DFT results

Formula; Symmetry; System; Functional; Calculated band gap [eV]
RbSrCl3 (rubidium strontium chloride); Pnma, orthorhombic; (001) facet, 7.6-Å-thick slab; HISS; 6.42
Zr2TiSi2 (zirconium titanium silicide); P4/mbm, tetragonal; -; vdW-DF; 0.00